According to r2SCAN, tetragonal ordered Ta₀.₅Nb₀.₅Mo₄ [P4/m, no. 83] (+1% biaxial strain in the (100) plane) has a volume of 16.3 Å³/atom.
According to LDA, C3H3BrN2O3 [P21/m] (remark: doubtful) has a hole mass (harmonic mean over directions) of 2.932 m_e.
According to r2SCAN, Ti2GeN [P63/mmc] has a volume of 12.8 Å³/atom.
At the PBEsol level, tetragonal Al4 Nb2 Sc1 [I4/mmm, no. 139] shows an energy of formation of -0.39 eV/atom.
According to r2SCAN, tetragonal Co1 Fe1 Ga1 V1 [P4/nmm, no. 129] (remark: doubtful: the cells may be in different spin or electronic states, so their differences needn't come from the stated change) has a volume of 12.0 Å³/atom.
At the HSEsol level, Co5Ti6 [Immm] (on the lattice of Co5Al6) shows a theoretical band gap of 0.00 eV.
According to PBEsol, cubic Ag1 F6 Ge1 Tl1 [F4̄3m, no. 216] has a volume of 16.8 Å³/atom.
According to Stillinger-Weber (force field), rhombohedral Hg2 S3 Te1 Zn2 [R3m, no. 160] has a shear modulus (Hill average) of 23.52 GPa, a Young's modulus (Hill average) of 64.72 GPa, an elastic constant C11 of 130.8 GPa, an elastic constant C12 of 72.54 GPa, an elastic constant C13 of 67.83 GPa and an elastic constant C33 of 110.3 GPa.
At the PBEsol level, zinc orthosilicate phase II (-3% uniaxial strain along [001]) (remark: doubtful) shows a hole mass (harmonic mean over directions) of 2.696 m_e.
According to PBEsol, monoclinic Ca2 Co1 Ni3 [C2/m, no. 12] has a density of states within about 0.4 eV of the Fermi level of 1.047 states/eV per atom, a shear modulus (Hill average) of 48.72 GPa, a Young's modulus (Hill average) of 125.9 GPa, a highest zone-centre vibration of the computed cell of 265.5 cm⁻¹, a largest spin moment on one atom of 0.956 μB and a Poisson's ratio (Hill average) of 0.292.
According to r2SCAN, monoclinic Co1 Ir2 Pd1 Y2 [C2/m, no. 12] (remark: not the ground state) has a theoretical band gap of 0.00 eV.
According to rev-vdW-DF2, 6R-tantalum(IV) selenide has a density of states within about 0.2 eV of the Fermi level of 0.638 states/eV per atom.